Q: What does DFT-r2SCAN give for Ti₄CrAu₃ [P4/mmm, No. 123]?
A: The electronic DOS at the Fermi energy is 0.67 per eV per atom.

Task: estimate the DFT-r2SCAN result for SmRu₂CP [Cmcm, No. 63].
Answer: electronic DOS at the Fermi energy 0.30 per eV per atom

Task: estimate the DFT-r2SCAN result for ScZr₂Ru₄Ga [R-3m, No. 166].
Answer: electronic DOS at the Fermi energy 0.48 per eV per atom

Q: What does r2SCAN+U give for BiMnRuO₆ [P4₂nm, No. 102]?
A: The electronic DOS at the Fermi energy is 0.064 per eV per atom.